DFT results

We ran r2SCAN meta-GGA on Na2Ga2O2SeS (Pm) and found that its electron mass (along b) is 0.21 m_e, its electron mass (at 13° from c) is 0.34 m_e and its electron mass (at 13° from the normal to the bc plane) is 0.36 m_e. We ran r2SCAN+rVV10 on C28H20Fe2N4O20Sr (P-1) and found that its volume is 10 Å³/atom. We ran r2SCAN meta-GGA on monoclinic Ga1 Ir1 Zn4 (C2/c) and found that its absorption of a small sphere in water (400 to 700 nm) is 10 μm²/μm³ and its absorption of a small sphere in water (700 to 1350 nm) is 3.6 μm²/μm³. When tetragonal As1 Cu2 O4 (I4_1/amd) is calculated with r2SCAN+U, the interband ε2 (3 eV) is 1.2 and the interband ε2 (5 eV) is 2.9.